Computed values

HgSe2 (Fm-3m) by SevenNet-l3i5 (machine-learned potential) → atomic volume 25.1 Å^3/atom
MgCuZn2Se4 (I-42m), +2% uniaxial strain along [100] by DFT (r2SCAN) (remark: doubtful: the average over energy may be far from the value at the Fermi level itself, and can even change the other way) → electronic density of states near the Fermi level (within about 0.2 eV) 0.646 states/eV per atom
W2ZnLa2Sr2O12 (R-3) by DFT (PBEsol) → atomic volume 12.7 Å^3/atom
Na2In2S3Te (C2) by DFT (PBEsol) → m_h* (harmonic average over directions) 0.557 m_0, VRH shear modulus G 7.80 GPa, E_Hill 21.20 GPa, Hill-averaged Poisson ratio 0.359, isotropic aggregate V_P 3.112 km s⁻¹
V2TaHfC4 (C2/m), +4.5% uniaxial strain along [100] by DFT (PBEsol) (remark: doubtful: the average over energy may be far from the value at the Fermi level itself, and can even change the other way) → electronic density of states near the Fermi level (within about 0.2 eV) 0.387 states/eV per atom
Cu3Au-type Cu3Pt, +3% uniaxial strain along [110], other dimensions held by r²SCAN+SOC → electronic density of states near the Fermi level (within about 0.2 eV) 0.449 states/eV per atom
YbLaSe2S (Cmc21), +0.75% uniaxial strain along [010] by hybrid DFT (HSE06) → atomic volume 25.8 Å^3/atom
SnRb2Cl4 (C2/m) by DFT (PBEsol) → atomic volume 30.9 Å^3/atom
CaSeO4 (I41/a) by DFT (PBEsol) → a-axis length 5.054 Å, cell parameter along the c axis 11.59 Å, crystal density 4.107 g/cm^3, mean NN distance 1.794 Å; vs experimental value: a = 5.047, c = 11.664 Å (tetragonal), density = 3.93 g/cm³ (tetragonal)
Fe2NbSr3S9 (P-3m1) by OFR2 → ΔH_f -1.15 eV/atom
Zn12TiHfY2 (P-6m2) by OFR2 (remark: doubtful: it includes the strain energy of another functional's geometry) → ΔH_f -0.23 eV/atom
InYb3C (Pm-3m) by GAM → electronic density of states near the Fermi level (within about 0.2 eV) 1.487 states/eV per atom
inverse spinel Mg2TiO4 (Imma), +1.5% biaxial strain in the (010) plane by rigid-ion Morse (force field) → atomic volume 11.2 Å^3/atom
Cs3SO4H (P-43m) by r²SCAN+rVV10 → ΔH_f -1.68 eV/atom
orthorhombic chromium monoboride, +1.5% shear strain between [001] and [100] by PET-OMat-S (machine-learned potential) → energy difference ΔE with respect to the unstrained lattice 1.502 meV atom⁻¹, shear stress τ 3.936 GPa
PbSb2O6 (lead metaantimonate) (P-31m), -0.75% uniaxial strain along [1-100] by DFT (PBEsol) (remark: without LO-TO splitting) → maximum zone-center phonon frequency (no LO-TO splitting) 643 cm-1